| crystal | space group | system | method | result |
|---|---|---|---|---|
| Na2ThP2 | P-3m1 | +1.5% uniaxial strain along [0001] | r2SCAN meta-GGA | energy relative to the unstrained cell 0.905 meV/atom; uniaxial stress, positive in tension 0.776 GPa |
| Hg1 S1 Te4 Zn4 | No. 160 | +1% strain applied along the [11̄00] axis | Stillinger-Weber (force field) | energy relative to the unstrained cell 0.480 meV/atom; uniaxial stress, positive in tension 0.551 GPa |
| As2 Ga7 P3 Sb2 | No. 160 | strained +2.4% in shear between [112̄0] and [0001] | PET-OMat-S (machine-learned potential) | energy relative to the unstrained cell 1.425 meV/atom; shear stress 0.780 GPa |
| Ac1 Ag2 B1 S4 | No. 23 | -3.6% uniaxial deformation along [100], cell otherwise fixed | r2SCAN meta-GGA | energy relative to the unstrained cell 10.11 meV/atom; uniaxial stress, positive in tension -4.609 GPa |
| delafossite PtCoO₂ | - | (101̄0) plane strained biaxially by +1.5% | r2SCAN+SOC | energy relative to the unstrained cell 7.959 meV/atom; mean in-plane stress, positive in tension 8.161 GPa |
| Cd1 Hg1 Se1 Te1 | No. 6 | +0.8% strain applied along the [001] axis | MACE-MPA-0 (machine-learned potential) | energy relative to the unstrained cell 0.247 meV/atom; uniaxial stress, positive in tension 0.293 GPa |
| Mg2Cd2HgTe5 | Imm2 | +0.8% biaxial strain in the (100) plane | r2SCAN meta-GGA | energy relative to the unstrained cell 0.887 meV/atom; mean in-plane stress, positive in tension 0.508 GPa |
| Ca1 S2 Sr1 | No. 166 | (101̄0) plane strained biaxially by +1% | GGA-PBEsol | energy relative to the unstrained cell 1.646 meV/atom; mean in-plane stress, positive in tension 1.089 GPa |